Calculated properties

aqueous cleavage of the Si-As bond of SiH2(OH)-AsH2 (a cluster model of arsenic-doped silicon) by OH⁻ with N(CH3)4⁺, 3 further explicit waters, etchant at 1 mol/L, its parts already together, associative path
functional: ωB97M-V/SMD//B3LYP-D4
remark: this method missed its lab check
electronic energy of the product complex relative to the isolated reactants: -136.6 kJ/mol

isolated Cl adatom on clean β-Si$_{3}$N$_{4}$(0001)
functional: DFT-PBEsol
remark: not checked against measurements; the adatom is metastable, as it's lower once it enters or rearranges the surface; the surface is metastable, as it has a lower form
adatom adsorption energy E$_{ads}$ (gas-phase atom as zero, negative if bound): -3.291 eV

atomic H on CsCl-type RuSi (110), Ru/Si termination, O precoverage 12.3 nm⁻², 0.97 nm² cell
functional: rev-vdW-DF2
remark: the surface itself rearranges; an adsorbed state may be short-lived; the layer has a lower arrangement that the search missed; the search may have missed a lower arrangement of the layer; may include a further rebuilding of the surface
total net Bader charge summed over the adsorbate atoms: -0.16 e
adsorbate-induced work function change: -0.11 eV
highest harmonic wavenumber of the adsorbate: 1449 cm-1

14.9 HF nm⁻² on initially bare 4H-SiC(11$\bar{2}$0), removal of one surface atom as SiF3(g), 1.07 nm² cell
functional: RPBE//r2SCAN+rVV10
remark: not checked against measurements; a rebuilt layer, which a real surface needn't reach; an upper bound
minimum removal energy over the sites sampled, any ligands coming from the surface: 3.76 eV

amorphous mixed oxide of indium, gallium and zinc in the atomic proportions 3:2:1, O atom (neighbours Ga at 1.84 Å (which has 4 O), Zn at 1.89 Å (5 O), In at 2.00 Å (5 O)), defect-free, quenched sample 1, 1 eV broadening, energy scale calibrated to ZnO's measured peak
functional: r2SCAN with half a core hole
remark: not checked against measurements; a learned potential made the glass
O K-edge absorption cross section at the 1st of 3 peaks: 1.14 Mb
O K-edge XAS peak cross-section (peak 2 of 3): 0.57 Mb
σ$_{peak}$ (O K-edge XAS, peak 3 of 3): 0.49 Mb

NiSi$_{2}$ (nickel disilicide) (No. 225), fluorite-type structure, in tension along [111], other stresses relaxed
functional: DFT-r2SCAN
transverse strain along [1$\bar{1}$0] at 15% tensile strain: -3.5 %
transverse strain along [1$\bar{1}$0] at 17.5% tensile strain: -4.0 %
transverse strain along [1$\bar{1}$0] at 20% tensile strain: -4.4 %
transverse strain along [1$\bar{1}$0] at 22.5% tensile strain: -4.9 %
transverse strain along [1$\bar{1}$0] at 25% tensile strain: -5.3 %

the reaction CH2C* → CHC* + H* on Ir(111) precovered with 3.9 N per nm², 1.03 nm² cell
functional: harmonic transition-state theory on RPBE//rev-vdW-DF2
base-10 logarithm of the forward reaction rate constant in s⁻¹ at 200 °C: -3.8
base-10 logarithm of the forward reaction rate constant in s⁻¹ at 300 °C: -0.8
base-10 logarithm of the forward reaction rate constant in s⁻¹ at 400 °C: 1.4
log10(k$_{rev}$/s⁻¹) at 300 °C, per site at unit coverages: 6.2

interstitial O near the interface of Al2O3 on 4H-SiC(0001), 5.0 Å into the 4H-SiC from interface 2, the C face, (000-1), of 4H-SiC against Al2O3, bonded to 1 C + 2 Si at charge +2, bonded to 3 Si at charge -2
functional: DFT-r2SCAN
remark: one site in one model; one charge is only metastable; the same calculation in HSE06 missed its lab check
(+2/+1) charge transition level above the VBM of 4H-SiC: -0.52 eV
(+1/0) charge transition level above the VBM of 4H-SiC: -0.21 eV

amorphous GaZnO_x (Ga/Zn = 1/1), O atom (bonded to 1 Ga and 2 Zn; 2.90 Å from the defect) at an O vacancy holding one H (charge -1; as H on metal; the missing O was bonded to 2 Ga and 1 Zn; nearest metals Zn at 1.7 Å, Ga at 1.7 Å, Ga at 2.1 Å, Zn at 3.4 Å and Ga at 3.5 Å)
functional: DFT-r2SCAN
remark: not checked against measurements; a learned potential made the glass; metals trap two of the electrons; without the cell's charged background, about 0.2 eV higher per unit of positive charge; with the core hole its sign may differ
initial-state O 1s core-level binding energy shift relative to the O average in the defect-free film: -0.41 eV
change in the atom's initial-state O 1s binding energy on introducing the defect: 0.04 eV

the aqueous cleavage of the Si-N bond of Si(OSi(OH)3)(OH)2-NHSiH3 (a cluster model of nitride with silica on it) by water (helped by NH3), 3 further explicit waters, etchant at 1 mol/L, associative path
functional: ωB97M-V/C-PCM//B3LYP-D4
remark: this method missed its lab check; the change with temperature is unreliable; ωB97M-V's Si-N barriers are far below those from measured etch rates
log₁₀(k$_{TST}$/s⁻¹) per bond (80 °C, [etchant] = 1 M): 1.9

Be/O co-doped Al$_{0.75}$Sc$_{0.25}$N (8.33% Be on metal sites, 8.33% O on anion sites) constrained to the flat-layered hexagonal geometry, stress-free, one quasi-random Al32Sc12Be4N44O4 cell
functional: DFT-r2SCAN
remark: not checked against measurements
energy relative to the wurtzite-type (B4) structure: 128.4 meV per formula unit

an intermediate of the gas-phase ligand exchange WH(O)2Cl + AlH3 → WH2(O)2 + AlH2Cl, singlet, whose only reacting bonds are the old W-Cl and the new W-H
functional: r2SCAN-D4//ωB97X-D3(BJ)
remark: not checked against measurements
H(298 K) − ΣH(free reactants, 298 K): -160.1 kJ/mol

amorphous InGaZnO$_{4}$ with a surface OH density of 6.9 nm⁻², band of the C-C stretch of CH3 bonded to C (one mode per cell) at the reacting site before the step O-H* + O-ZnEt* → (O)2Zn* + C2H6 (earlier: ZnEt2 binds at O-H and loses Et as C2H6), 1.2 nm² cell
functional: rev-vdW-DF2
remark: such values missed their lab check in r2SCAN+rVV10; one small patch, and a learned potential made the glass
ω$_{harm}$: 997 cm-1

CH$_{4}$ on hydroxylated m-ZrO$_{2}$ ($\bar{1}$11) with 2.3 on-top OH, 2.3 bridging OH and 2.3 co-adsorbed H$_{2}$O molecules per nm², coverage 0.75 per nm², intact
functional: ωB97M-V//r2SCAN+rVV10
remark: not checked against measurements
adsorption energy E$_{ads}$ (negative = exothermic): -0.25 eV

HfO$_{2}$/SiO$_{2}$ on strained Si$_{0.5}$Ge$_{0.5}$(001) lattice-matched in plane to Si, O atom (bonded to 2 Si at 1.64 Å with an angle of 163°; 2.4 Å into the amorphous SiO2 from the Si0.5Ge0.5/SiO2 interface at the channel's upper face) in a stack
functional: DFT-HSE06
remark: one small model of the interface; the alloy is an ordered stand-in
IAO-derived net atomic charge q(O) in the ground state: -0.91 e

non-crystalline In$_{2}$O$_{3}$, In atom (bonded to 6 O; 2.40 Å from the defect) at interstitial H (charge +1; as a hydroxyl; nearest metals In at 2.4 Å, In at 2.4 Å, In at 2.5 Å, In at 2.7 Å and In at 3.5 Å)
functional: DFT-r2SCAN
remark: not checked against measurements; a learned potential made the glass; the structure isn't a minimum in HSE06; without the cell's charged background, about 0.2 eV higher per unit of positive charge; with the core hole its sign may differ
initial-state In 1s core-level binding energy shift relative to the In average in the defect-free film: 0.25 eV
change in the atom's initial-state In 1s binding energy on introducing the defect: 0.24 eV